Computed values

According to r²SCAN, the (11$\bar{2}$0) surface of CoAl [P3m1] (5.3 Å film) has a magnetization M of 0.83 μB per atom.
At the r2SCAN+rVV10 level, the Li$_{\mathrm{i}}^{0}$ defect in Cr$_2$MnZnF$_8$ [C2/m] (24-atom cell) (remark: not the ground state) shows a net μ$_{spin}$ per cell of 25 μ_B and a largest local magnetic moment (spin contribution) of 4.376 μ_B.
According to PET-OMat-S (machine-learned potential), the Zr$_{\mathrm{Nb}}$ defect in Nb$_2$Cu$_3$Al [P6$_3$/mmc] (1 in 12) has a substitution energy of -0.27 eV.
According to SG4, TaTi5In2 [I4/mmm] has a calculated energy band gap of 0.00 eV.
According to PET-OMAD-S (machine-learned potential), CaZrP [P4/nmm] has a mean atomic volume of 21.2 Å3/atom.
At the r²SCAN level, the Ni$_{\mathrm{Co}}$ defect in Hf$_2$Ir$_2$Co$_2$InAl [P$\bar{4}$m2] (1 in 8) shows a lattice constant a of 4.440 Å, a lattice parameter c of 6.322 Å, an average distance from the impurity site to the 14 nearest atoms of 2.911 Å and a change in average atomic volume of 0.176 %.
At the r²SCAN level, the V$_{\mathrm{Ti}}^{0}$ defect (site 1 of 3) in Ti$_5$ZnAl$_4$ [P4/mmm] (40-atom cell, from the pure elements) shows a formation enthalpy of 1.94 eV.
At the r²SCAN level, Fe substituting for Mg in bridgmanite (MgSiO3) [Pnma] (1 in 8) shows a substitution energy of 3.97 eV.
According to HSE, the Nb$_{\mathrm{Mo}}$ defect (site 1 of 3) in HfMoN$_2$ [P312] (1 in 9) has an electronic density of states near the Fermi level (within about 0.4 eV) of 0.244 states/eV per atom.
According to GGA-PBEsol, Ag$_8$Cu [P$\bar{1}$] has a bulk modulus K of 123 GPa.
At the r²SCAN level, a neutral Ni vacancy in Ta2V3Ni [R-3m] (24-atom cell) shows an electronic density of states near the Fermi level (within about 0.4 eV) of 1.111 states/eV per atom.
At the vdW-DF-cx level, the (001) surface of IrBiO$_4$ [P2$_1$/c] (7.3 Å film) shows a work function φ of 5.19 eV.
At the r²SCAN level, BaRhSbO6 [P312] shows a largest local magnetic moment (spin contribution) of 0.998 μ_B.
According to GGA-PBEsol, Sb substituting for Te in PtSeTe [C2/m] (1 in 12) has a substitution energy of -0.01 eV.
At the HSE level, the (10$\bar{1}$0) surface of ZnSnF$_6$ [R$\bar{3}$] (6.0 Å film) shows a calculated direct band gap of 4.667 eV.
According to PBEsol+DMFT, the (100) surface of NiAgZn$_4$ [C2/m] (4.3 Å film) has a largest persistent d-electron local moment in the paramagnet of 0.051 μ_B, a largest instantaneous d-electron local moment of 0.807 μ_B and a quasi-particle mass in units of the bare band mass of 1.056.
At the GGA-PBEsol level, the Au$_{\mathrm{Si}}^{0}$ defect (3-fold site) in Y$_2$Au$_2$Si$_3$ [P2$_1$/m] (28-atom cell, from the pure elements) (remark: doubtful) shows a formation enthalpy of -0.26 eV.
According to r²SCAN, the Ga$_{\mathrm{Au}}$ defect (next to 12 Au) in RhAu$_7$ [Fm$\bar{3}$m] (1 in 28) has an electronic density of states near the Fermi level (within about 0.4 eV) of 0.531 states/eV per atom.
According to GGA-PBEsol, the In$_{\mathrm{Pt}}^{0}$ defect (site 5 of 5) in FePt$_{12}$In$_3$ [P4/mmm] (32-atom cell) has an electronic density of states near the Fermi level (within about 0.4 eV) of 0.582 states/eV per atom, a spin polarization around the Fermi energy of -2.97 %, a net μ$_{spin}$ per cell of 9.335 μ_B and a largest local magnetic moment (spin contribution) of 3.365 μ_B.
According to r2SCAN+SOC, the (010) surface of Sc$_5$MoN$_6$ [C2/m] (14.0 Å film) (remark: doubtful: it includes the strain energy of another functional's geometry) has an E$_{surf}$ of 2.64 J m⁻².
At the GGA-PBEsol level, the (110) surface of Mg$_4$AgGa$_5$ [P4/mmm] (8.4 Å film) shows an E$_{surf}$ of 0.79 J m⁻².
At the HSE level, the Sb$_{\mathrm{Sn}}$ defect (site 2 of 4) in Pb$_2$Sn$_4$Se$_5$Te [P3m1] (1 in 12) (remark: doubtful: it includes the strain energy of another functional's geometry) shows a substitution energy of 1.23 eV.
At the GGA-PBEsol level, a neutral C interstitial in Ca2PtAl3 [R-3m] (24-atom cell, from the pure elements) shows a formation enthalpy of 2.26 eV.
At the r²SCAN level, Al substituting for Ga (next to 12 Ga) in AgGa7 [Fm-3m] (1 in 28) shows a lattice constant a of 8.242 Å, an average distance from the impurity site to the 12 nearest atoms of 2.884 Å and a change in average atomic volume of -0.424 %.
According to LDA, the V$_{\mathrm{Ga}}^{0}$ defect (site 4 of 5) in SrAg$_3$Ga$_9$ [P$\bar{1}$] (26-atom cell, from the pure elements) (remark: doubtful: it includes the strain energy of another functional's geometry) has a formation enthalpy of 0.24 eV.
According to MACE-MPA-0 (machine-learned potential), RuCoNi [I4mm] (remark: without LO-TO splitting) has an ω$_{max}$(Γ) of 217 cm⁻¹.
At the r²SCAN level, HfZr2 [Cmcm] shows a lattice constant a of 3.231 Å, a length of lattice vector b of 16.78 Å, a lattice parameter c of 5.105 Å, a volumetric mass density of 8.660 g/cc, an average distance from each atom to its closest neighbor of 3.159 Å and a shortest interatomic contact of 3.152 Å.
According to MEAM (force field), the (100) surface of Pt$_5$Cu$_4$ [I4/mmm] (12.1 Å film) has an E$_{surf}$ of 1.71 J m⁻².
At the HSE12 level, the (11$\bar{2}$0) surface of RbCaCO$_3$F [P$\bar{6}$m2] (10.2 Å film) shows an E$_{vac}$ − E$_{CBM}$ of 1.11 eV.
According to LDA, MoRh$_2$Zn [P4/mmm] has a bulk modulus K of 260 GPa.
At the HSE level, the Cd$_{\mathrm{Zn}}$ defect (site 2 of 3) in Ba$_2$Au$_3$Zn$_4$Sn [C222] (1 in 12) shows a substitution energy of 0.07 eV.
At the LDA level, Ti6CSb2 [Fm-3m] (remark: doubtful: it includes the strain energy of another functional's geometry) shows a formation energy of -0.55 eV atom⁻¹.